the (1 0 0) MoCoGa surface in I4mm (11.0 Å thick layer) was studied in HSE, where its density of states within about 0.2 eV of the Fermi level equals 0.394 states/eV per atom, its spin polarisation near the Fermi level equals -9.45 % and its largest spin moment on one atom equals 1.913 μB. Nb₄B₇C in P6̄m2 was studied in MS-B86bl, where its volume equals 9.7 Å³/atom. Hf₃TaMn₄ in P4/mmm was studied in PBEsol+DMFT, where its largest lasting moment of a d shell in the paramagnet equals 0.548 μB, its largest instantaneous moment of a d shell equals 1.945 μB and its mass enhancement of the quasiparticles equals 1.436. A neutral silicon-on-germanium antisite in ordered ZnGe₀.₅Si₀.₅N₂ in Pm (simulation box of 32 atoms) was studied in HSE, where its mean outward shift of the defect site's first shell of neighbours equals -0.097 Å and its largest shift of a host atom equals 0.118 Å.